{"compound": "LaNi₄B", "space_group": "#191", "method": "r2SCAN", "heat of formation [eV/atom]": -0.38}
{"compound": "TlAc₃O₆", "space_group": "#148", "method": "derived from HSE06, and from the study of self-trapping (r²SCAN, with the carrier's self-interaction removed), with any spin-orbit correction", "calculated band gap (including any spin-orbit correction) minus the self-trapped electron level depth [eV]": 1.11}
{"compound": "LuNb₃O₆", "space_group": "#148", "method": "r2SCAN", "heat of formation [eV/atom]": -2.86}
{"compound": "AuInTe₂", "space_group": "#115", "method": "r2SCAN", "mass density [g/cm3]": 7.05, "E_compound − E_competing phases [meV atom⁻¹]": 44, "cohesive energy Ec [eV/atom]": 2.88, "density of states at the Fermi energy [per eV per atom]": 0.01}
{"compound": "TaSiSb", "space_group": "P4/nmm", "method": "r2SCAN", "heat of formation [eV/atom]": -0.31}
{"compound": "Ba₂Cu₃Si(202̄1) surface", "space_group": "#191", "method": "r2SCAN", "WF [eV]": 2.85}
{"compound": "SrYMgTaO6", "space_group": "P21", "method": "HSE06", "calculated energy band gap [eV]": 6.00}
{"compound": "CuAlBPN₄", "space_group": "#82", "method": "r2SCAN", "heat of formation [eV/atom]": -0.78}
{"compound": "Cu₂Ti₅O₁₁", "space_group": "#2", "system": "spin-restricted", "method": "r²SCAN+U", "mean atomic volume [Å3/atom]": 12.9}
{"compound": "K₃Sc₁₀S₁₅", "space_group": "#12", "method": "r2SCAN", "magnetization M [Bohr magnetons per atom]": 0.00}
{"compound": "Sr₂ZnS₃", "space_group": "#62", "method": "HSE06", "mean atomic volume [Å3/atom]": 23.7}
{"compound": "O3-CoO₂", "method": "r²SCAN+U+rVV10", "magnetization M [Bohr magnetons per atom]": 0.00}
{"compound": "MoRe₁₆OsAs₄₂", "space_group": "#8", "method": "r²SCAN+rVV10", "mass density [g/cm3]": 10.52, "E_compound − E_competing phases [meV atom⁻¹]": 20, "cohesive energy Ec [eV/atom]": 4.58, "density of states at the Fermi energy [per eV per atom]": 0.34}
{"compound": "Ba₂CdAs₂", "space_group": "#59", "method": "r2SCAN", "ion-clamped dielectric constant (r²SCAN)": 9.54}
{"compound": "Zr₄BN₂", "space_group": "#63", "system": "neutral N monovacancy", "method": "r2SCAN", "total magnetic moment change ΔM upon vacancy formation [μ_B]": 0.00}
{"compound": "Na₂CdTe₂", "space_group": "#72", "method": "r²SCAN+rVV10", "mean atomic volume [Å3/atom]": 30.7}